Computed values

Task: estimate the hybrid DFT (HSE06) result for HfNb3Ru2Zn2 (space group I4mm).
Answer: theoretical band gap E<sub>g</sub> 0.00 eV

Task: estimate the DFT (r2SCAN) result for Ta<sub>3</sub>C<sub>2</sub>P (space group P6<sub>3</sub>/mmc) (using the Zr<sub>3</sub>C<sub>2</sub>P cell parameters).
Answer: theoretical band gap E<sub>g</sub> 0.00 eV

Q: What does hybrid DFT (HSE06) give for CoNiTe4 (space group P2/m)?
A: The theoretical band gap E<sub>g</sub> is 0.00 eV.

Q: What does rVV10 give for HfPtSSe<sub>3</sub> (space group Pm) (remark: doubtful: the gap is so narrow that the bands may be crossed or inverted)?
A: The theoretical band gap E<sub>g</sub> is 0.12 eV.

Task: estimate the SOGGA11-X result for Hg2STe (space group P-4m2).
Answer: theoretical band gap E<sub>g</sub> 1.41 eV

Task: estimate the hybrid DFT (HSE06) result for MoIrSi (space group Imma).
Answer: theoretical band gap E<sub>g</sub> 0.00 eV

Q: What does hybrid DFT (HSE06) give for the cesium scandium oxide CsScO<sub>2</sub> (space group R-3m)?
A: The theoretical band gap E<sub>g</sub> is 3.60 eV.

Q: What does r2SCANh give for TiSi3O8 (space group P2/m)?
A: The theoretical band gap E<sub>g</sub> is 2.48 eV.

Q: What does hybrid DFT (HSE06) give for MoIr<sub>5</sub> intermetallic (space group Cmmm) (pressure: 12 GPa)?
A: The theoretical band gap E<sub>g</sub> is 0.00 eV.

Q: What does HISS give for HgIn<sub>4</sub>Sb<sub>4</sub>Se (space group R3m)?
A: The theoretical band gap E<sub>g</sub> is 0.45 eV.

Task: estimate the DFT (r2SCAN) result for SnHf<sub>2</sub>SiO<sub>8</sub> (space group Cmmm) (using the SnGe<sub>2</sub>SiO<sub>8</sub> cell parameters).
Answer: theoretical band gap E<sub>g</sub> 3.08 eV

Q: What does DSH give for Sc<sub>2</sub>SbAsO<sub>6</sub> (space group R3m) (+0.8% equibiaxial strain in (10-10))?
A: The theoretical band gap E<sub>g</sub> is 6.22 eV.

Q: What does evGW@r2SCAN give for K<sub>4</sub>NiP<sub>2</sub>S<sub>8</sub> (space group P-1)?
A: The theoretical band gap E<sub>g</sub> is 4.30 eV.

Q: What does hybrid DFT (HSE06) give for the titanium vanadium aluminum carbide Ti<sub>2</sub>VAlC<sub>2</sub> (space group P6<sub>3</sub>mc)?
A: The theoretical band gap E<sub>g</sub> is 0.00 eV.

Measurements on TaPt (phase not stated) find a band gap of 0 eV (a metal, no gap).
Q: What does r2SCAN-L give for TaPt intermetallic (space group P4/mmm)?
A: The theoretical band gap E<sub>g</sub> is 0.00 eV.

Task: estimate the GLLB-SC result for the magnesium selenide MgSe<sub>2</sub> (space group Pnnm).
Answer: theoretical band gap E<sub>g</sub> 2.19 eV

Q: What does DFT (r2SCAN) give for NaCu3O2 (space group P-3m1)?
A: The theoretical band gap E<sub>g</sub> is 1.28 eV.

Task: estimate the hybrid DFT (HSE06) result for the lutetium tantalum phosphide LuTaP<sub>2</sub> (space group P6<sub>3</sub>/mmc).
Answer: theoretical band gap E<sub>g</sub> 0.00 eV

Q: What does hybrid DFT (HSE06) give for Ti<sub>3</sub>Sn intermetallic (space group Pm-3m) (under uniaxial strain of +1% in the [111] direction)?
A: The theoretical band gap E<sub>g</sub> is 0.00 eV.

Q: What does hybrid DFT (HSE06) give for W<sub>6</sub>PtAl intermetallic (space group Pm-3)?
A: The theoretical band gap E<sub>g</sub> is 0.00 eV.

Q: What does MN12-SX give for the magnesium zinc selenide MgZn<sub>2</sub>Se<sub>3</sub> (space group P31m) (using the MgZn<sub>2</sub>S<sub>3</sub> cell parameters)?
A: The theoretical band gap E<sub>g</sub> is 3.33 eV.

Measurements on SrHfO3 (cubic perovskite, Pm-3m) find a band gap of 6.1 eV.
Q: What does DD-RSH-CAM give for strontium hafnate (SrHfO<sub>3</sub>) (space group R-3)?
A: The theoretical band gap E<sub>g</sub> is 7.79 eV.

Q: What does PBEsol+DMFT give for MgZrCo<sub>4</sub> intermetallic (space group F-43m)?
A: The theoretical band gap E<sub>g</sub> is 0.00 eV.

Task: estimate the rev-vdW-DF2 result for CaPd<sub>2</sub>PSb (space group I4mm).
Answer: theoretical band gap E<sub>g</sub> 0.00 eV